B20 RuGe (001), 4.9 Å thick | DFT-LDA | vacuum work function: 4.97 eV
TaAsO<sub>5</sub> in Pnma, neutral O-site vacancy (site 4 of 4), supercell size: 28 atoms, reference: pure elements | revTPSS (remark: doubtful: it includes the strain energy of another functional's geometry) | formation enthalpy: 2.05 eV